Calculated properties

isolated Ni adatom on Rh(111) under 1.5% biaxial tensile strain; PBEsol; distance to the nearest Rh atom (at its lowest site) 2.36 Å; height above the clean surface's outermost atom (at its lowest site) 1.71 Å; Bader charge (at its lowest site) 0.17 e; magnitude of its Hirshfeld spin moment (at its lowest site) 0.64 μB; energy in the hcp hollow less that in the fcc hollow -0.028 eV